## monoclinic ZrSi₂C₃ (Cm)
HSE06 results
GH: 70.11 GPa
E_VRH: 187.7 GPa
polycrystalline Poisson's ratio ν (Hill average): 0.338
polycrystalline longitudinal sound velocity: 8.253 km s⁻¹
polycrystalline shear wave velocity: 4.079 km s⁻¹
Debye temperature from elastic constants: 594.7 K

## La3LuNi4Sn2 (Amm2)
PET-OMat-S (machine-learned potential) results
GH: 24.42 GPa
E_VRH: 65.70 GPa
largest normal-mode wavenumber at the simulation cell's Brillouin-zone center: 182.9 cm⁻¹
mixing energy relative to La₂Ni₂Sn and Lu₂Ni₂Sn in the P4/mbm structure: 12.96 meV atom⁻¹
polycrystalline Poisson's ratio ν (Hill average): 0.345
polycrystalline longitudinal sound velocity: 3.555 km s⁻¹

## hexagonal IrAl₆Si₂ (P6̄2m)
PET-OMat-S (machine-learned potential) results
GH: 25.73 GPa
E_VRH: 70.84 GPa
single-crystal elastic constant C11: 149.1 GPa
single-crystal elastic constant C12: 96.17 GPa
single-crystal elastic constant C13: 64.57 GPa
single-crystal elastic constant C33: 124.5 GPa

## orthorhombic CrPd₅Au₆ (Immm)
PET-OMat-S (machine-learned potential) results
remark: not the ground state
GH: 33.52 GPa
E_VRH: 91.99 GPa
polycrystalline Poisson's ratio ν (Hill average): 0.372
polycrystalline longitudinal sound velocity: 3.336 km s⁻¹
polycrystalline shear wave velocity: 1.505 km s⁻¹
Debye temperature from elastic constants: 198.4 K

## hexagonal ordered YAs₀.₅Sb₀.₅ (P6₃/mmc)
PET-MAD-S 1.6 (machine-learned potential) results
GH: 44.63 GPa
E_VRH: 108.8 GPa
single-crystal elastic constant C11: 113.5 GPa
single-crystal elastic constant C12: 33.09 GPa
single-crystal elastic constant C13: 42.66 GPa
single-crystal elastic constant C33: 119.0 GPa

## Sr3CaS2Cl4 (Pm)
PET-OMat-S+D3(BJ) (machine-learned potential) results
GH: 13.74 GPa
E_VRH: 34.72 GPa
largest normal-mode wavenumber at the simulation cell's Brillouin-zone center: 249.0 cm⁻¹
mixing energy relative to Ca₂SCl₂ and Sr₂SCl₂ in the R3̄m structure: 6.561 meV atom⁻¹
polycrystalline Poisson's ratio ν (Hill average): 0.264

## hexagonal CaYPt₄Sn₂ (P6̄m2)
PET-MAD-S 1.6 (machine-learned potential) results
GH: 46.11 GPa
E_VRH: 120.5 GPa
single-crystal elastic constant C11: 195.1 GPa
single-crystal elastic constant C12: 102.5 GPa
single-crystal elastic constant C13: 66.03 GPa
single-crystal elastic constant C33: 120.0 GPa

## monoclinic Ba₃Mg₃Au₆Zn₂Cd (C2)
SevenNet-l3i5 (machine-learned potential) results
GH: 11.00 GPa
E_VRH: 30.33 GPa
largest normal-mode wavenumber at the simulation cell's Brillouin-zone center: 230.1 cm⁻¹
mixing energy relative to BaMgAu₂Zn and BaMgAu₂Cd in the C2 structure: 2.329 meV atom⁻¹
polycrystalline Poisson's ratio ν (Hill average): 0.378
polycrystalline longitudinal sound velocity: 2.609 km s⁻¹

## orthorhombic Co₆Pd₃PtNi₆ (Fmm2)
EAM (force field) results
GH: 60.18 GPa
E_VRH: 162.2 GPa
largest normal-mode wavenumber at the simulation cell's Brillouin-zone center: 285.1 cm⁻¹
mixing energy relative to Co₃Pt₂Ni₃ and Co₃Pd₂Ni₃ in the Pmmm structure: 3.304 meV atom⁻¹
polycrystalline Poisson's ratio ν (Hill average): 0.348
polycrystalline longitudinal sound velocity: 4.944 km s⁻¹

## orthorhombic Pd₅Au₃ (Cmmm)
EAM (force field) results
GH: 38.82 GPa
E_VRH: 108.6 GPa
largest normal-mode wavenumber at the simulation cell's Brillouin-zone center: 179.6 cm⁻¹
polycrystalline Poisson's ratio ν (Hill average): 0.399
polycrystalline longitudinal sound velocity: 3.923 km s⁻¹
polycrystalline shear wave velocity: 1.609 km s⁻¹

## triclinic PbGeSi₁₄C₄ (P1)
PET-MAD-S 1.6 (machine-learned potential) results
GH: 70.14 GPa
E_VRH: 173.1 GPa
largest normal-mode wavenumber at the simulation cell's Brillouin-zone center: 728.5 cm⁻¹
mixing energy relative to GeSi₇C₂ and PbSi₇C₂ in the Cm structure: 2.020 meV atom⁻¹
polycrystalline Poisson's ratio ν (Hill average): 0.234
polycrystalline longitudinal sound velocity: 7.503 km s⁻¹

## Si3Ge2Sn (I-4m2)
GFN1-xTB (tight binding) results
GH: 33.51 GPa
E_VRH: 87.89 GPa
single-crystal elastic constant C11: 131.1 GPa
single-crystal elastic constant C12: 41.31 GPa
single-crystal elastic constant C13: 60.34 GPa
single-crystal elastic constant C33: 112.4 GPa

## monoclinic In₄Al₂P₂Sb₃As (Pm)
PET-OMAD-S (machine-learned potential) results
GH: 23.86 GPa
E_VRH: 62.17 GPa
largest normal-mode wavenumber at the simulation cell's Brillouin-zone center: 395.3 cm⁻¹
mixing energy relative to In₂AlPAs₂ and In₂AlPSb₂ in the Pm structure: 2.520 meV atom⁻¹
polycrystalline Poisson's ratio ν (Hill average): 0.303
Vickers hardness HV from an empirical formula: 3.603 GPa

## monoclinic CuCd₂GaTe₂S₂ (C2)
PET-OMat-S (machine-learned potential) results
GH: 19.31 GPa
E_VRH: 51.17 GPa
largest normal-mode wavenumber at the simulation cell's Brillouin-zone center: 286.4 cm⁻¹
mixing energy relative to CuCd₂GaTe₄ and CuCd₂GaS₄ in the I4̄2m structure: 25.95 meV atom⁻¹
polycrystalline Poisson's ratio ν (Hill average): 0.325
polycrystalline longitudinal sound velocity: 3.772 km s⁻¹

## hexagonal Mg₃Y₃CuZn₂ (P6̄2m)
PET-OMat-S (machine-learned potential) results
GH: 20.95 GPa
E_VRH: 55.92 GPa
single-crystal elastic constant C11: 80.48 GPa
single-crystal elastic constant C12: 37.97 GPa
single-crystal elastic constant C13: 51.57 GPa
single-crystal elastic constant C33: 63.54 GPa

## monoclinic Zn₇S₅Te₂ (Cm)
SevenNet-0 (machine-learned potential) results
GH: 21.31 GPa
E_VRH: 57.15 GPa
polycrystalline Poisson's ratio ν (Hill average): 0.341

## hexagonal Na₂AgAuTe₂ (P6̄m2)
MACE-MPA-0 (machine-learned potential) results
GH: 9.12 GPa
E_VRH: 24.82 GPa
single-crystal elastic constant C11: 80.80 GPa
single-crystal elastic constant C12: 54.86 GPa
single-crystal elastic constant C13: 13.07 GPa
single-crystal elastic constant C33: 22.44 GPa

## tetragonal ordered Cs₀.₅Rb₀.₅CdSb₀.₇₅As₀.₂₅ (I4mm)
MACE-MPA-0 (machine-learned potential) results
GH: 9.23 GPa
E_VRH: 23.53 GPa
largest normal-mode wavenumber at the simulation cell's Brillouin-zone center: 132.7 cm⁻¹
mixing energy relative to CsRbCd₂Sb₂ and CsRbCd₂As₂ in the P4mm structure: 6.612 meV atom⁻¹
polycrystalline Poisson's ratio ν (Hill average): 0.274
polycrystalline longitudinal sound velocity: 2.421 km s⁻¹

## Ba2PtCuZn6 (R-3m)
PET-OMat-S (machine-learned potential) results
GH: 24.47 GPa
E_VRH: 63.90 GPa
single-crystal elastic constant C11: 88.11 GPa
single-crystal elastic constant C12: 42.96 GPa
single-crystal elastic constant C13: 40.18 GPa
single-crystal elastic constant C33: 73.44 GPa

## triclinic Pt₄Cu₅Al (P1̄)
MACE-MPA-0 (machine-learned potential) results
GH: 57.97 GPa
E_VRH: 156.3 GPa
polycrystalline Poisson's ratio ν (Hill average): 0.348
polycrystalline longitudinal sound velocity: 4.260 km s⁻¹
polycrystalline shear wave velocity: 2.057 km s⁻¹
Debye temperature from elastic constants: 288.1 K

## monoclinic TiMo₈ (C2/m)
EAM (force field) results
GH: 113.5 GPa
E_VRH: 293.8 GPa
polycrystalline Poisson's ratio ν (Hill average): 0.294
polycrystalline longitudinal sound velocity: 6.392 km s⁻¹
polycrystalline shear wave velocity: 3.453 km s⁻¹
Debye temperature from elastic constants: 457.3 K

## orthorhombic Ca₂GeTe₃ (Immm)
PBEsol results
GH: 27.20 GPa
E_VRH: 67.78 GPa
polycrystalline Poisson's ratio ν (Hill average): 0.246
polycrystalline longitudinal sound velocity: 4.014 km s⁻¹
polycrystalline shear wave velocity: 2.329 km s⁻¹
Debye temperature from elastic constants: 248.9 K

## monoclinic MgAgInSe₃ (Cm)
PET-OMat-S (machine-learned potential) results
GH: 13.41 GPa
E_VRH: 36.46 GPa
polycrystalline Poisson's ratio ν (Hill average): 0.359
polycrystalline longitudinal sound velocity: 3.593 km s⁻¹
polycrystalline shear wave velocity: 1.684 km s⁻¹
Debye temperature from elastic constants: 185.2 K

## orthorhombic Ta₂RuCoNi₄ (Cmmm)
SevenNet-l3i5 (machine-learned potential) results
GH: 64.48 GPa
E_VRH: 176.4 GPa
largest normal-mode wavenumber at the simulation cell's Brillouin-zone center: 268.7 cm⁻¹
mixing energy relative to Ta₂RuCo₅ and Ta₂RuNi₅ in the Cmmm structure: 2.170 meV atom⁻¹
polycrystalline Poisson's ratio ν (Hill average): 0.368
polycrystalline longitudinal sound velocity: 5.026 km s⁻¹